{"compound": "In3AlAs4", "space_group": "P-43m", "system": "Fe on In's site, an ordered alloy", "method": "r²SCAN+rVV10", "nearest-neighbour Fe–As distance, charge state 0 [Å]": 2.43, "magnitude of the Fe displacement from its lattice site for defect charge 0 [Å]": 0.01, "nearest-neighbour Fe–As distance, charge state -1 [Å]": 2.44, "magnitude of the Fe displacement from its lattice site for defect charge -1 [Å]": 0.01}
{"compound": "gallium monoarsenide", "system": "Fe replacing Ga (FeGa)", "method": "DD-RSH-CAM", "nearest-neighbour Fe–As distance, charge state 0 [Å]": 2.47, "magnitude of the Fe displacement from its lattice site for defect charge 0 [Å]": 0.04, "nearest-neighbour Fe–As distance, charge state -1 [Å]": 2.48, "magnitude of the Fe displacement from its lattice site for defect charge -1 [Å]": 0.05}
{"compound": "zinc-blende InAs", "space_group": "F-43m", "system": "interstitial Fe", "method": "DD-RSH-CAM", "remark": "this charge state isn't settled", "nearest-neighbour Fe–As distance, charge state +2 [Å]": 2.60}